First-principles data

SevenNet-0+D3(BJ) (machine-learned potential) gives Ga<sub>2</sub>In<sub>2</sub>S<sub>3</sub>Se (Cm, No. 8) (+3% biaxial strain in the (100) plane, other dimensions held) a min. optical phonon freq. at Γ (imag. as negative) of 31.35 cm⁻¹.
MACE-MPA-0 (machine-learned potential) predicts that Mo<sub>3</sub>NbTi (R3m, No. 160) has a min. optical phonon freq. at Γ (imag. as negative) of 193.9 cm⁻¹.
PBEsol gives Sn<sub>8</sub>AuAg (C222, No. 21) (+1% biaxial strain in the (100) plane) (remark: doubtful) a ΔE vs. the undeformed cell of 1.375 meV atom⁻¹.
SOGGA11-X gives MoO2 (R3m) a computed energy band gap of 2.6 eV.